Q: What does r2SCAN give for Zn on Cu's site next to a vacancy of O in Cu2O (space group Pn-3m) (in its lowest form at each charge) (remark: not checked against measurements)?
A: The transition level above valence band (+1/0) is 0.63 eV, the pressure coefficient of the transition level's height above the valence band (+1/0) is 12 meV/GPa and the pressure coefficient of the transition level's depth below the conduction band (+1/0) is 6 meV/GPa.

Task: estimate the HSE06 on r²SCAN geometries result for Mo_i in amorphous SrTiO3 (averaged over the lowest-energy site in each cell) (remark: not checked against measurements; a learned potential made the glass).
Answer: transition level above valence band (+6/+5) 1.62 eV, transition level above valence band (+5/+4) 2.28 eV and transition level above valence band (+4/+3) 2.87 eV